Calculated properties

C49 TiSi2 (Cmcm, #63), axes a < c < b / r2SCAN + Boltzmann transport with electron-phonon scattering (remark: this method missed its lab check) / electron-phonon resistivity at 295 K along [100]: 13.8 micro-ohm cm / ρb(295 K), phonon-limited: 36.8 micro-ohm cm / phonon-limited electrical resistivity along c at 295 K: 13.0 micro-ohm cm / phonon-limited electrical resistivity at 295 K from the direction-averaged conductivity: 17.0 micro-ohm cm / electron mean free path λ at 295 K, from the ρλ product and the phonon-limited resistivity: 13.0 nm
bare (110) face of tungsten, reaction Zr(NMe2)4 → Zr(NMe2)3* + NMe2* (Zr(NMe2)4 = tetrakis(dimethylamido)zirconium), 1.13 nm² cell / r2SCAN+rVV10 (remark: this method missed its lab check on barriers; a higher saddle may lie on the way; crowded by its periodic images) / transition-state energy relative to the adsorbed state: 0.45 eV / transition-state level, with the zero of energy at the separated reactants: -3.72 eV
amorphous SiO2 with 4.1 OH per 100 Å² of surface, reaction benzotriazole → C6H4N3* + H* (by N-H scission, opening one of the surface's Si-O bonds), 1.45 nm² cell, gas at 10 Pa / transition-state theory on HSE06-D3(BJ)//r2SCAN+rVV10 (remark: r2SCAN+rVV10 missed its lab check on sticking probabilities; one patch of a glass that a learned potential made; the product can fall back, so it assumes a further step that takes 1 s; the slab has a lower form; with estimated vibrations) / log10(r_net / s⁻¹) per site at 150 °C, competing reactions neglected: -12.4 / log10(r_net / s⁻¹) per site at 250 °C, competing reactions neglected: -10.6 / log10(r_net / s⁻¹) per site at 350 °C, competing reactions neglected: -11.2 / log10(r_net / s⁻¹) per site at 450 °C, competing reactions neglected: -11.7
otherwise H-covered Si(001)-2×1 with rebonded SB steps, reaction PH2C(CH3)3(g) → PHC(CH3)3* + H* (dissociative adsorption) at two neighbouring rebonded atoms at a step's foot (bare Si and bare Si), 4.73 nm² cell / rev-vdW-DF2//r2SCAN+rVV10 (remark: not checked against measurements) / ΔE_ads before reaction (negative if bound): -1.69 eV / reaction energy relative to the separated reactants: -2.79 eV
amorphous TiO2 with 4.1 OH per 100 Å² of surface, reaction [C5H5N]H* + Hf(NMe2)4 → [C5H5N]Hf(NMe2)3* + HNMe2 (Hf(NMe2)4 = tetrakis(dimethylamido)hafnium) at a full inhibitor layer of pyridine (bound by pyridine + H* → C5H6N*; 1.4 per nm²), 1.46 nm² cell, gas at 10 Pa / transition-state theory on HSE06-D3(BJ)//r2SCAN+rVV10 (remark: not checked against measurements; a lower path may exist; from a constrained structure, not a true saddle; one patch of a glass that a learned potential made; the reference layer relaxed to a lower form; the top may be a constrained point on the way into the layer; with estimated vibrations) / log10 of the rate constant from the adsorbed state in s⁻¹ at 250 °C: 4.4
antiferrodistortive SrTiO3, Sr vacancy defect (VSr), charge -1, spin 1/2, about C1 symmetry, nucleus: Sr with 12 O at 2.63 to 2.88 Å, 2.78 Å from the atom with the most spin / HSE06 hybrid DFT (remark: this charge is never the stable one; some of the distortion may be the host's own) / ⁸⁷Sr QCC (eQV_zz/h): 5.43 MHz / EFG asymmetry parameter η: 0.15 / net spin within the atom's Voronoi cell: -0.003 electrons / net s-electron spin within the atom's projector augmented-wave sphere: -0.001 electrons / Nd↑ − Nd↓ in the atom's PAW sphere: -0.002 electrons
calcium–chromium neutral-atom pair in isolation, lowest electronic state found, relative to the separate atoms / scalar-relativistic Hartree-Fock (remark: not checked against measurements) / E_int at R = 1.8 Å: 6.229 eV / E_int at R = 2 Å: 3.859 eV / E_int at R = 2.2 Å: 2.432 eV / E_int at R = 2.4 Å: 1.531 eV / E_int at R = 2.6 Å: 0.895 eV
B4C (Cm, #8), Ti interstitial (Ti_i) / DD-RSH-CAM (remark: a lower state may be missing; this method missed its lab check on levels) / zero-phonon line for hole capture in charge state 0: 2.05 eV / reorganization energy for hole capture by the q = 0 defect: 0.71 eV / average phonon energy ⟨ħω⟩ for hole trapping at a defect of charge 0: 62 meV / crossing-point barrier for nonradiative multiphonon hole capture by the center in charge state 0: 0.64 eV / luminescence band maximum for radiative capture of a hole by the defect with charge 0: 1.34 eV / luminescence band width at 300 K for capture of a hole by the defect with charge 0: 0.54 eV
free-standing (100) slab of monoclinic (P21/c) Hf0.5Zr0.5O2 with 6 cation layers, Hf and Zr in alternate planes, with 1 × (O replaced by 2 Cl) on each face per 27 Å² cell / r2SCAN on r2SCAN+rVV10 geometries (remark: not checked against measurements) / specific surface energy (mean of both faces, relative to the crystal and free HCl and H2O at 0 K): 1.04 J/m² / energy above the monoclinic bulk (space group P21/c), with HCl and H2O referenced to the free molecules at 0 K: 298.2 meV per cation / total-energy change per oxygen atom of the bare film replaced by 2 Cl, with uptake of HCl and release of H2O (exothermic if negative): -1.355 eV / absolute electrostatic potential energy difference between the vacuum regions on either side of the slab: 0.00 eV
amorphous InGaZnO4, O atom (bonded to 1 In and 2 Ga; 2.80 Å from the defect) at an O vacancy (charge +2; the missing O was bonded to 1 In, 2 Ga and 1 Zn; nearest metals Ga at 2.3 Å, In at 2.4 Å, Ga at 2.5 Å, Ga at 2.8 Å and Zn at 2.9 Å) / HSE06 on r2SCAN geometries (remark: such values missed their lab check; a learned potential made the glass) / nuclear quadrupole coupling constant C_Q of ¹⁷O: 6.04 MHz
a single Cu adatom on one layer of pseudomorphic Ru on Rh(111) / DFT (PBEsol) (remark: the same calculation in r2SCAN+rVV10 missed its lab check on metal adatoms; the added element's arrangement is assumed) / atomic adsorption energy with respect to the isolated atom (negative means binding): -3.673 eV
β-Si3N4 (0001) with surface densities of 6.0 nm⁻² for NH2 and 6.0 nm⁻² for NH, Zr atom (in C7H13N2Zr; bonded to 2 N and 5 C, and to N of the surface) of the adsorbed product of the step N-Zr(C5H5)(NMe2)2* + NH3 → N-Zr(C5H5)(NH2)(NMe2)* + HNMe2 (earlier: ZrCp(NMe2)3 binds at N-H and loses NMe2 as HNMe2), coverage 0.67 per nm² / HSE06 ΔSCF on r2SCAN+rVV10 geometries (remark: its lab check passed, but had no case like this; its calibration, in a metal, may not carry over; the product may have lower forms; less sure for a transition metal in a compound) / EB(Zr 3d5/2) (adsorbate-free surface E_vac = 0, calibrated to one experimental line): 184.52 eV
Gd-doped wurtzite Ga0.75Sc0.25N with Gd on 8.33% of cation sites, stress-free, one quasi-random Ga32Sc12Gd4N48 cell, single domain / r2SCAN+rVV10 / e33 (clamped-ion): -0.85 C/m² / internal-strain contribution to the piezoelectric constant e33: 2.72 C/m² / C33 (clamped-ion): 354 GPa
zinc blende Si0.5Ge0.5 (F-43m, #216), Cu interstitial (Cu_i), an ordered alloy, charge 0, spin 1/2, about Td symmetry, nucleus: Cu with 4 Si at 2.45 Å and 6 Ge at 2.80 to 2.81 Å, part of the defect and with the most spin / r2SCAN on HSE06 geometries (remark: probably depends on the cell's size) / net spin within the atom's Voronoi cell: 0.131 electrons
substitutional N on the O site in amorphous In-Ga-O (In:Ga = 3:1), at an O site originally bonded to Ga at 1.81 Å, Ga at 1.99 Å, In at 2.10 Å, Fermi level at the conduction band minimum, against ½N2 and ½O2 / HISS (remark: a learned potential made the glass; not checked against measurements, and a related check on crystals missed; a single hole may be bound too weakly; one site in one model) / formation energy in charge state 0: 4.85 eV
gas-phase reaction Pt(CH2CHCH2)2 + HCl → Pt(CH2CHCH2)Cl + CH3CHCH2 / transition-state theory with Eckart tunneling on ωB97M-V//ωB97X-D3(BJ) (remark: this method missed its lab check on rates; a lower saddle may exist) / log10 of the high-pressure-limit rate constant (cm³ molecule⁻¹ s⁻¹) at 100 °C: -23.6 / log10 of the high-pressure-limit rate constant (cm³ molecule⁻¹ s⁻¹) at 200 °C: -21.4 / log10 of the high-pressure-limit rate constant (cm³ molecule⁻¹ s⁻¹) at 300 °C: -19.9 / log10 of the high-pressure-limit rate constant (cm³ molecule⁻¹ s⁻¹) at 400 °C: -18.8
gas-phase ion-pair formation e⁻ + GeHMeCl2 → GeMeCl2⁺ + H⁻ + e⁻ / B2GP-PLYP-D3(BJ)//ωB97X-D3(BJ) (remark: not checked against measurements) / thermochemical threshold at 0 K: 10.47 eV
bixbyite In2O3 (Ia-3, #206), H interstitial adjacent to interstitial O (H_i–O_i), charge +1 / r2SCAN meta-GGA (remark: such values missed their lab check) / initial-state O 1s BE shift vs. pristine bulk (one atom at 3.3 Å from the defect center, lower-valued of 2 distinct environments there): 0.27 eV / initial-state O 1s core-level binding energy shift relative to the pristine crystal for an atom 3.3 Å from the defect center (higher value of 2 inequivalent site types at that distance): 0.35 eV / initial-state O 1s core-level binding energy shift relative to the pristine crystal for an atom 3.5 Å from the defect center: 0.44 eV / initial-state O 1s core-level binding energy shift relative to the pristine crystal for an atom 3.6 Å from the defect center: 0.38 eV / initial-state O 1s core-level binding energy shift relative to the pristine crystal for an atom 3.7 Å from the defect center: 0.63 eV
Ru-site Si at the commensurate RuAl(110)/TiN(111) heterointerface, Ti-terminated on the TiN side, one solute atom per 1.64 nm², matched at 13:21 surface cells, rotated by 11.3°, TiN strained by 1.7% and -1.2% / r2SCAN meta-GGA (remark: this method missed its lab check; an idealized interface, with no sites tried inside the TiN; the conductor would break within itself first) / change in ideal work of separation per segregant atom, Rice-Wang thermodynamic model, segregant on the RuAl fracture surface (negative if embrittling): -1.10 eV / W_sep(segregated) − W_sep(clean) per unit area, solute on the RuAl fracture surface: -0.11 J/m²
magnesium oxide MgO, P replacing O (PO), charge -1, no free-carrier scattering, 1e20 defects/cm³ / HSE06 (partly with r2SCAN force constants) + T-matrix and Boltzmann transport (remark: the same calculation in r2SCAN missed its lab check on dopants that give free carriers; the defect's scattering is probably a little low) / average phonon-defect scattering rate at 2 THz due to force-constant changes only: 0.28 ns⁻¹ / average phonon-defect scattering rate at 3 THz due to force-constant changes only: 2.0 ns⁻¹ / average phonon-defect scattering rate at 4 THz due to force-constant changes only: 11 ns⁻¹ / average phonon-defect scattering rate at 6 THz due to force-constant changes only: 340 ns⁻¹ / average phonon-defect scattering rate at 8 THz due to force-constant changes only: 190 ns⁻¹ / average phonon-defect scattering rate at 12 THz due to force-constant changes only: 260 ns⁻¹
the aqueous equilibrium [Hf(OH)3(H2O)4]⁺ ⇌ [Hf(OH)4(H2O)2] + H2O + H⁺ / r2SCAN-D4/SMD//B3LYP-D4 with 12 explicit outer waters (remark: the same calculation in ωB97M-V/SMD missed its lab check; the method's mean absolute error on like measurements is 2.6 log units) / acid dissociation constant (pKa) at 25 °C: 4.5
amorphous Al2O3 with 7.2 OH per 100 Å² of surface, reaction O-H* + Ru(tmm)(CO)3 → O-Ru(CO)3(tmm·H)* (Ru(tmm)(CO)3 = tricarbonyl(trimethylenemethane)ruthenium) at a full inhibitor layer of acetic acid (bound by AcOH + OH* → C2H3O2* + H2O; 5.4 per nm²), less one molecule per cell,, 1.11 nm² cell / r2SCAN+rVV10 (remark: not checked against measurements; one patch of a glass that a learned potential made; the reference layer relaxed to a lower form; the slab has a lower form) / transition-state level, with the zero of energy at the separated reactants: 1.38 eV / transition-state energy relative to the adsorbed state: 1.95 eV / transition-state energy difference between the inhibited and uninhibited surfaces (inhibited − uninhibited, each at its best site): 0.91 eV / reaction energy with the products still adsorbed, referenced to the separated reactants: 0.85 eV
gaseous PtS2, name: platinum disulfide / CCSD(T)//ωB97X-D3(BJ) (remark: not checked against measurements; a ground state's spin is unsure) / adiabatic ionization energy (rearranged cation): 9.68 eV
aluminum nitride AlN, As replacing N (AsN) / HSE06 hybrid DFT / nearest-neighbour As–Al distance, charge state +1: 2.25 angstrom / Δr(As) from the lattice site, q = +1: 0.14 angstrom / nearest-neighbour As–Al distance, charge state 0: 2.23 angstrom / Δr(As) from the lattice site, q = 0: 0.05 angstrom